First-principles data

Crystal; Space group; Functional; Magnetic moment [μB/atom]
HfVS2Te2; P-6m2; r2SCAN+rVV10+SOC; 0.17
tetragonal Cu4Ti3; I4/mmm, #139; PBEsol+SOC; 0.05